Computed values

Task: estimate the r²SCAN+rVV10//rev-vdW-DF2 result for MoCl4* dissociation to MoCl3* + Cl* at the (110) surface of molybdenum (remark: the same calculation in rev-vdW-DF2 missed its lab check; the barrier may be too low, as DFT didn't follow the whole path; it probably has a faster way to split; the top lies below the separated reactants or products).
Answer: forward activation barrier from the adsorbed reactant 0.18 eV and transition-state level on the energy profile, with the gas-phase reactant as zero -5.73 eV

Task: estimate the optB88-vdW//rev-vdW-DF2 result for CHCOH* dissociation to CCOH* + H* at the (211) surface of iridium (remark: the same calculation in rev-vdW-DF2 missed its lab check).
Answer: forward activation barrier from the adsorbed reactant 0.70 eV and transition-state level on the energy profile, with the gas-phase reactant as zero -3.19 eV